DFT results

Within r2SCAN on r2SCAN+rVV10 geometries, a surface Ta atom (bonded to 5 N, and to 2 C of the adsorbate; 0.6 Å below the adsorbate-free surface's top heavy atom; one of 2 alike) beside intact adsorbed pyridine on clean, distorted cubic TaN(100) surface (θ = 0.65 nm⁻²) (remark: the thin slab distorts; the surface is metastable, as it has a lower form) is found to have a Bader charge of Ta (ground state) of 1.85 e, a Bader charge of Ta (with the core hole, counting its charge) of 1.35 e and a range of the initial-state Ta 4f7/2 shifts over the like atoms (highest less lowest) of 0.09 eV.